DFT results

## additional B atom in a-WN, in one cell, at the highest saddle of the easiest endless path, with nearby atoms N 1.46, W 2.07, W 2.15, W 2.39 Å away
r2SCAN results
remark: a learned potential made the glass
Bader charge of B: 0.62 e
rough partial volume of B: 6.9 Å³
largest displacement of a host atom (one of W): 0.58 Å

## PtAl2 in Fm-3m, B trapped at a vacancy of Al, B next to 3 Pt and 3 Al
r2SCAN results
Bader charge of B: 0.12 e
Bader volume of B: 10.7 Å³

## hexagonal boron nitride, nearest-neighbor Mg_B–C_N pair, at the measured lattice, charge 0, atom: B with 2 N at 1.42 to 1.47 Å and 1 C at 1.47 Å, 1.5 Å from the defect
r2SCAN results
Bader charge of B (ground state): 2.13 e
change in the Bader charge of B (from the perfect crystal): -0.09 e

## InP in F-43m, B on In's site at the coherent twin boundary on (111), a rotation twin, charge 0
r2SCAN (VASP) results
remark: a relaxation didn't converge
Bader charge of B (on the site nearest the fault plane): 0.5 e
shortest B-P distance (on the site nearest the fault plane): 2.090 Å
displacement of B off its site (on the site nearest the fault plane): 0.01 Å
Bader charge of B (far from the fault): 0.5 e
shortest B-P distance (far from the fault): 2.085 Å
displacement of B off its site (far from the fault): 0.01 Å